DFT results

Crystal, Symmetry, Method, V/N [Å³ per atom]
WNi3In2, P4/mmm, HSE06, 14.3
Ti2CoAl3, R-3m, HSE06, 14.5
Ba3Bi2Se6, R-3m, r2SCAN+rVV10, 32.5
Sr5SeS3Te, Cm, PET-MAD-S 1.6 (machine-learned potential), 30.1
Zr3Pt2NiGa3, P-62m, r²SCAN, 16.9
WMoRhPt, Pmmm, PBEsol, 14.7
MgSnSeO6, P312, r²SCAN, 11.0
La4CoIr3Ge4, I-42m, PET-OMat-S (machine-learned potential), 22.0